DFT results

When Zn4MgTe5 (space group P3m1) is calculated with Meep, on r2SCAN with the gap of HSE06, the zone efficiency of a planar lens at 633 nm is 77.3 %.

When TiSe2O6 (space group P21/c) is calculated with Meep, on r2SCAN with the gap of HSE06, the zone efficiency of a planar lens at 633 nm is 30.4 %.

We ran Meep, on r2SCAN with the gap of G₀W₀@r2SCAN on BiPb2NaO6 (space group R3) (gap: G0W0, wavelength: 633, pitch: 285, height: 316) and found that its zone efficiency of a planar lens at 633 nm is 78 %.

We ran Meep, on r2SCAN+rVV10 with the gap of HSE06 on Sc2GeTe4 (space group P2/m) and found that its zone efficiency of a planar lens at 633 nm is 9.7 %.